Formula & Space group & Case & Method & Remark & Result \\
\hline
potassium calcium bromide & No. 148 & (10-11) slab, 12.5 Å slab & HSE06 & - & surface formation energy 0.21 J m⁻² \\
SrMnF6 & R-3m & (11-20) surface, 10.7 Å film & PBEsol & - & ionization energy 8.06 eV \\
nickel orthosilicate & No. 227 & silicon-site iridium, 1 out of 4 & LDA+U & - & cell spin magnetic moment 15 μ_B; largest local spin magnetic moment μ_spin 1.692 μ_B \\
Pt3Al & No. 127 & platinum-site zinc (site 2 of 3), 1 out of 24 & r2SCAN & - & ΔE_sub -0.48 eV \\
BaPd2Cu3 & P6/mmm & neutral Cu vacancy, 36-atom cell, from the pure elements & HSE06 & doubtful: it includes the strain energy of another functional's geometry & E_f 0.92 eV \\
ScFeCo2C & P4/mmm & neutral Co vacancy, 30-atom cell & r2SCAN & doubtful & D(E) averaged from about 0.4 eV below to about 0.4 eV above E_F 0.548 states/eV per atom; spin polarization around the Fermi energy -7.75 %; cell spin magnetic moment 12.36 μ_B; largest local spin magnetic moment μ_spin 1.861 μ_B \\
VGa2O4 & Imma & Hf substituting for V, 1 in 4 & r2SCAN & - & D(E) averaged from about 0.4 eV below to about 0.4 eV above E_F 0.108 states/eV per atom; spin polarization around the Fermi energy 12.81 %; cell spin magnetic moment 2.825 μ_B; largest local spin magnetic moment μ_spin 2.255 μ_B \\
Al8C3N4 & No. 166 & nitrogen-site chlorine (site 2 of 2), 1 out of 12 & PBEsol & - & ΔE_sub 4.81 eV \\
Pt2Cu5 & C2/c & - & r2SCAN & - & cell volume per atom 12.7 Å^3/atom \\
Mg2AgAlSe4 & I-42m & (100) surface, 8.9 Å film & HSE06 & - & EA 4.41 eV \\
Ag2AuVS4 & No. 121 & (100) slab, 8.3 Å slab & HSE06 & doubtful: it includes the strain energy of another functional's geometry & surface formation energy 0.18 J m⁻² \\
KBa2BiO & No. 123 & neutral bismuth vacancy defect, 40-atom simulation cell & PBEsol & doubtful & cell spin magnetic moment 0.248 μ_B; largest local spin magnetic moment μ_spin 0.004 μ_B \\